formula; symmetry; case; method; result
silicon diselenide (SiSe2); I4/mcm; arsenic dopant on a selenium site, at the defect's most favorable μ limit; r2SCAN+rVV10 with HSE06 band edges; "E_f(q = +1, EF = E_VBM) 1.20 eV; E_f(q = 0, EF = E_VBM) 1.12 eV; E_f(q = -1, EF = E_VBM) 2.69 eV"
ZnIn2SnP4; I-42m; Li on Zn's site, in the growth that favours it most; r2SCAN with HSE06 band edges; "E_f(q = 0, EF = E_VBM) 1.20 eV; E_f(q = -1, EF = E_VBM) 1.24 eV"